Task: estimate the r2SCAN result for migration of the Ti interstitial in Ta₄N₅ [I4/m].
Answer: titanium Bader net charge in the minimum-energy state 1.68 e, magnetic moment of Ti in the lowest-energy state 0 μ_B, defect-induced volume change upon relaxation, lowest-energy state 4.8 Å^3 and minimum Ti-N distance in the ground state 2.15 Å